{"formula": "gas-phase reaction SeH(OMe) → Se + MeOH", "xc": "transition-state theory on PBE0-D3(BJ)", "remark": "not checked against measurements; the products need a change of spin", "log10 of the high-pressure-limit rate constant in s⁻¹ at 200 °C": -5.5, "log10 of the high-pressure-limit rate constant in s⁻¹ at 300 °C": -2.2, "log10 of the high-pressure-limit rate constant in s⁻¹ at 400 °C": 0.0}
{"formula": "gas-phase reaction AlH2(NEtMe) → AlH + HNEtMe", "xc": "transition-state theory on ωB97M(2)//PBE0-D3(BJ)", "remark": "not checked against measurements; the program warned about an electronic state", "log10 of the high-pressure-limit rate constant in s⁻¹ at 200 °C": -18.7, "log10 of the high-pressure-limit rate constant in s⁻¹ at 300 °C": -13.2, "log10 of the high-pressure-limit rate constant in s⁻¹ at 400 °C": -9.3}
{"formula": "gas-phase reaction Hf(NMe2)3(OiPr) → Hf(NMe2)3(OH) + propene", "xc": "transition-state theory on ωB97M-V//PBE0-D3(BJ)", "remark": "not checked against measurements", "log10 of the high-pressure-limit rate constant in s⁻¹ at 200 °C": -16.7, "log10 of the high-pressure-limit rate constant in s⁻¹ at 300 °C": -11.4, "log10 of the high-pressure-limit rate constant in s⁻¹ at 400 °C": -7.6}
{"formula": "gas-phase reaction Zr(NHEt)(NMe2)3 → Zr(NH2)(NMe2)3 + C2H4", "xc": "transition-state theory on r2SCAN-D4//PBE0-D3(BJ)", "remark": "not checked against measurements", "log10 of the high-pressure-limit rate constant in s⁻¹ at 200 °C": -15.6, "log10 of the high-pressure-limit rate constant in s⁻¹ at 300 °C": -10.6, "log10 of the high-pressure-limit rate constant in s⁻¹ at 400 °C": -7.0}
{"formula": "gas-phase reaction GeCl3(StBu) → GeCl3(SH) + Me2C=CH2", "xc": "transition-state theory on ωB97M-V//PBE0-D3(BJ)", "remark": "not checked against measurements", "log10 of the high-pressure-limit rate constant in s⁻¹ at 200 °C": -5.5, "log10 of the high-pressure-limit rate constant in s⁻¹ at 300 °C": -2.0, "log10 of the high-pressure-limit rate constant in s⁻¹ at 400 °C": 0.4}
{"formula": "gas-phase reaction SiH3(OiPr) → SiH2 + iPrOH", "xc": "transition-state theory on CCSD(T)//PBE0-D3(BJ)", "remark": "not checked against measurements", "log10 of the high-pressure-limit rate constant in s⁻¹ at 200 °C": -22.1, "log10 of the high-pressure-limit rate constant in s⁻¹ at 300 °C": -15.9, "log10 of the high-pressure-limit rate constant in s⁻¹ at 400 °C": -11.6}
{"formula": "gas-phase reaction Hf(NHEt)(NMe2)3 → Hf(NH2)(NMe2)3 + C2H4", "xc": "transition-state theory on CCSD(T)//PBE0-D3(BJ)", "remark": "not checked against measurements", "log10 of the high-pressure-limit rate constant in s⁻¹ at 200 °C": -17.6, "log10 of the high-pressure-limit rate constant in s⁻¹ at 300 °C": -12.2, "log10 of the high-pressure-limit rate constant in s⁻¹ at 400 °C": -8.4}
{"formula": "gas-phase reaction SeH(NEtMe) → Se + HNEtMe", "xc": "transition-state theory on r2SCAN-D4//PBE0-D3(BJ)", "remark": "not checked against measurements; the saddle lies below the separated products; the products need a change of spin", "log10 of the high-pressure-limit rate constant in s⁻¹ at 200 °C": -1.2, "log10 of the high-pressure-limit rate constant in s⁻¹ at 300 °C": 1.3, "log10 of the high-pressure-limit rate constant in s⁻¹ at 400 °C": 3.1}
{"formula": "gas-phase reaction SiH3(NHtBu) → SiH2 + tBuNH2", "xc": "transition-state theory on ωB97M-V//PBE0-D3(BJ)", "remark": "not checked against measurements", "log10 of the high-pressure-limit rate constant in s⁻¹ at 200 °C": -18.8, "log10 of the high-pressure-limit rate constant in s⁻¹ at 300 °C": -13.2, "log10 of the high-pressure-limit rate constant in s⁻¹ at 400 °C": -9.2}
{"formula": "gas-phase reaction BiH2(NEt2) → BiH3 + EtN=CHMe", "xc": "transition-state theory on PBE0-D3(BJ)", "remark": "not checked against measurements", "log10 of the high-pressure-limit rate constant in s⁻¹ at 200 °C": -13.0, "log10 of the high-pressure-limit rate constant in s⁻¹ at 300 °C": -8.3, "log10 of the high-pressure-limit rate constant in s⁻¹ at 400 °C": -5.0}
{"formula": "the gas-phase reaction Hf(nPr)(NMe2)3 → HfH(NMe2)3 + propene", "xc": "transition-state theory on r2SCAN-D4//PBE0-D3(BJ)", "remark": "not checked against measurements", "log10 of the high-pressure-limit rate constant in s⁻¹ at 200 °C": -1.4, "log10 of the high-pressure-limit rate constant in s⁻¹ at 300 °C": 1.1, "log10 of the high-pressure-limit rate constant in s⁻¹ at 400 °C": 3.0}
{"formula": "the gas-phase reaction As(OiPr)3 → As(OH)(OiPr)2 + propene", "xc": "transition-state theory on ωB97M-V//PBE0-D3(BJ)", "remark": "not checked against measurements", "log10 of the high-pressure-limit rate constant in s⁻¹ at 200 °C": -13.2, "log10 of the high-pressure-limit rate constant in s⁻¹ at 300 °C": -8.4, "log10 of the high-pressure-limit rate constant in s⁻¹ at 400 °C": -5.1}
{"formula": "the gas-phase reaction GeMe3(OEt) → GeMe3(OH) + C2H4", "xc": "transition-state theory on r2SCAN-D4//PBE0-D3(BJ)", "remark": "not checked against measurements", "log10 of the high-pressure-limit rate constant in s⁻¹ at 200 °C": -14.1, "log10 of the high-pressure-limit rate constant in s⁻¹ at 300 °C": -9.2, "log10 of the high-pressure-limit rate constant in s⁻¹ at 400 °C": -5.7}
{"formula": "gas-phase reaction TaHI4 → TaI3 + HI", "xc": "transition-state theory on CCSD(T)//ωB97M-V", "remark": "not checked against measurements; the saddle lies below the separated products; the products need a change of spin", "log10 of the high-pressure-limit rate constant in s⁻¹ at 200 °C": -11.2, "log10 of the high-pressure-limit rate constant in s⁻¹ at 300 °C": -6.9, "log10 of the high-pressure-limit rate constant in s⁻¹ at 400 °C": -3.8}
{"formula": "the gas-phase reaction TiCl3(OEt) → TiHCl3 + MeCHO", "xc": "transition-state theory on PBE0-D3(BJ)", "remark": "not checked against measurements; the saddle lies below the separated products", "log10 of the high-pressure-limit rate constant in s⁻¹ at 200 °C": -12.7, "log10 of the high-pressure-limit rate constant in s⁻¹ at 300 °C": -8.1, "log10 of the high-pressure-limit rate constant in s⁻¹ at 400 °C": -4.8}
{"formula": "gas-phase reaction ZnMe(nBu) → ZnHMe + C4H8", "case": "C4H8: 1-butene", "xc": "transition-state theory on r2SCAN-D4//PBE0-D3(BJ)", "remark": "not checked against measurements", "log10 of the high-pressure-limit rate constant in s⁻¹ at 200 °C": -5.8, "log10 of the high-pressure-limit rate constant in s⁻¹ at 300 °C": -2.6, "log10 of the high-pressure-limit rate constant in s⁻¹ at 400 °C": -0.2}
{"formula": "gas-phase reaction B(NEtMe)3 → B(NHMe)(NEtMe)2 + C2H4", "xc": "transition-state theory on ωB97M-V//PBE0-D3(BJ)", "remark": "not checked against measurements", "log10 of the high-pressure-limit rate constant in s⁻¹ at 200 °C": -18.7, "log10 of the high-pressure-limit rate constant in s⁻¹ at 300 °C": -13.1, "log10 of the high-pressure-limit rate constant in s⁻¹ at 400 °C": -9.1}
{"formula": "gas-phase reaction Si(vinyl)(NMe2)3 → SiH(NMe2)3 + C2H2", "xc": "transition-state theory on CCSD(T)//PBE0-D3(BJ)", "remark": "not checked against measurements", "log10 of the high-pressure-limit rate constant in s⁻¹ at 200 °C": -27.5, "log10 of the high-pressure-limit rate constant in s⁻¹ at 300 °C": -20.3, "log10 of the high-pressure-limit rate constant in s⁻¹ at 400 °C": -15.2}
{"formula": "the gas-phase reaction AlH2Ph → AlH + C6H6", "xc": "transition-state theory on PBE0-D3(BJ)", "remark": "not checked against measurements", "log10 of the high-pressure-limit rate constant in s⁻¹ at 200 °C": -17.3, "log10 of the high-pressure-limit rate constant in s⁻¹ at 300 °C": -11.9, "log10 of the high-pressure-limit rate constant in s⁻¹ at 400 °C": -8.1}
{"formula": "gas-phase reaction P(OEt)3 → P(OH)(OEt)2 + C2H4", "xc": "transition-state theory on PBE0-D3(BJ)", "remark": "not checked against measurements", "log10 of the high-pressure-limit rate constant in s⁻¹ at 200 °C": -13.8, "log10 of the high-pressure-limit rate constant in s⁻¹ at 300 °C": -9.1, "log10 of the high-pressure-limit rate constant in s⁻¹ at 400 °C": -5.7}
{"formula": "gas-phase reaction Ta(NEt)(OiPr)3 → Ta(NEt)H(OiPr)2 + Me2CO", "xc": "transition-state theory on r2SCAN-D4//PBE0-D3(BJ)", "remark": "not checked against measurements; the saddle lies below the separated products", "log10 of the high-pressure-limit rate constant in s⁻¹ at 200 °C": -7.2, "log10 of the high-pressure-limit rate constant in s⁻¹ at 300 °C": -3.5, "log10 of the high-pressure-limit rate constant in s⁻¹ at 400 °C": -1.0}
{"formula": "gas-phase reaction Zr(tBu)4 → ZrH(tBu)3 + Me2C=CH2", "xc": "transition-state theory on ωB97M-V//PBE0-D3(BJ)", "remark": "not checked against measurements", "log10 of the high-pressure-limit rate constant in s⁻¹ at 200 °C": -2.4, "log10 of the high-pressure-limit rate constant in s⁻¹ at 300 °C": 0.4, "log10 of the high-pressure-limit rate constant in s⁻¹ at 400 °C": 2.3}
{"formula": "gas-phase reaction ZnH(iPr) → ZnH2 + propene", "xc": "transition-state theory on CCSD(T)//PBE0-D3(BJ)", "remark": "not checked against measurements", "log10 of the high-pressure-limit rate constant in s⁻¹ at 200 °C": -7.1, "log10 of the high-pressure-limit rate constant in s⁻¹ at 300 °C": -3.5, "log10 of the high-pressure-limit rate constant in s⁻¹ at 400 °C": -1.0}
{"formula": "the gas-phase reaction GeH3(SH) → GeH2 + H2S", "xc": "transition-state theory on PBE0-D3(BJ)", "remark": "not checked against measurements; the saddle lies below the separated products", "log10 of the high-pressure-limit rate constant in s⁻¹ at 200 °C": -7.9, "log10 of the high-pressure-limit rate constant in s⁻¹ at 300 °C": -4.2, "log10 of the high-pressure-limit rate constant in s⁻¹ at 400 °C": -1.5}
{"formula": "the gas-phase reaction ZrCl3(O2CH) → ZrHCl3 + CO2", "xc": "transition-state theory on ωB97M(2)//PBE0-D3(BJ)", "remark": "not checked against measurements; the saddle lies below the separated products", "log10 of the high-pressure-limit rate constant in s⁻¹ at 200 °C": -6.3, "log10 of the high-pressure-limit rate constant in s⁻¹ at 300 °C": -2.9, "log10 of the high-pressure-limit rate constant in s⁻¹ at 400 °C": -0.5}
{"formula": "gas-phase reaction Ta(nPr)F4 → TaHF4 + propene", "xc": "transition-state theory on ωB97M-V//PBE0-D3(BJ)", "remark": "not checked against measurements; the saddle lies below the separated products", "log10 of the high-pressure-limit rate constant in s⁻¹ at 200 °C": -1.4, "log10 of the high-pressure-limit rate constant in s⁻¹ at 300 °C": 1.1, "log10 of the high-pressure-limit rate constant in s⁻¹ at 400 °C": 2.9}
{"formula": "gas-phase reaction AlCl2(OiPr) → AlCl2(OH) + propene", "xc": "transition-state theory on r2SCAN-D4//PBE0-D3(BJ)", "remark": "not checked against measurements", "log10 of the high-pressure-limit rate constant in s⁻¹ at 200 °C": -11.2, "log10 of the high-pressure-limit rate constant in s⁻¹ at 300 °C": -6.8, "log10 of the high-pressure-limit rate constant in s⁻¹ at 400 °C": -3.7}
{"formula": "gas-phase reaction TiCl3(OMe) → TiHCl3 + HCHO", "xc": "transition-state theory on ωB97M(2)//PBE0-D3(BJ)", "remark": "not checked against measurements; the saddle lies below the separated products", "log10 of the high-pressure-limit rate constant in s⁻¹ at 200 °C": -16.3, "log10 of the high-pressure-limit rate constant in s⁻¹ at 300 °C": -11.0, "log10 of the high-pressure-limit rate constant in s⁻¹ at 400 °C": -7.2}
{"formula": "the gas-phase reaction Zr(MeCp)Et3 → Zr(MeCp)HEt2 + C2H4", "xc": "transition-state theory on ωB97M(2)//ωB97M-V", "remark": "not checked against measurements; the saddle lies below the separated products", "log10 of the high-pressure-limit rate constant in s⁻¹ at 200 °C": 1.2, "log10 of the high-pressure-limit rate constant in s⁻¹ at 300 °C": 3.2, "log10 of the high-pressure-limit rate constant in s⁻¹ at 400 °C": 4.6}
{"formula": "gas-phase reaction Mo(OMe)4 → MoH(OMe)3 + HCHO", "xc": "transition-state theory on r2SCAN-D4//PBE0-D3(BJ)", "remark": "not checked against measurements; the saddle lies below the separated products; a ground state's spin is unsure; the products need a change of spin", "log10 of the high-pressure-limit rate constant in s⁻¹ at 200 °C": 3.5, "log10 of the high-pressure-limit rate constant in s⁻¹ at 300 °C": 6.1, "log10 of the high-pressure-limit rate constant in s⁻¹ at 400 °C": 7.2}
{"formula": "gas-phase reaction SeHEt → SeH2 + C2H4", "xc": "transition-state theory on CCSD(T)//PBE0-D3(BJ)", "remark": "not checked against measurements", "log10 of the high-pressure-limit rate constant in s⁻¹ at 200 °C": -15.0, "log10 of the high-pressure-limit rate constant in s⁻¹ at 300 °C": -10.1, "log10 of the high-pressure-limit rate constant in s⁻¹ at 400 °C": -6.6}
{"formula": "the gas-phase reaction TiCp2(OiPr)2 → TiCp2(OH)(OiPr) + propene", "xc": "transition-state theory on PBE0-D3(BJ)", "remark": "not checked against measurements", "log10 of the high-pressure-limit rate constant in s⁻¹ at 200 °C": -14.3, "log10 of the high-pressure-limit rate constant in s⁻¹ at 300 °C": -9.5, "log10 of the high-pressure-limit rate constant in s⁻¹ at 400 °C": -6.0}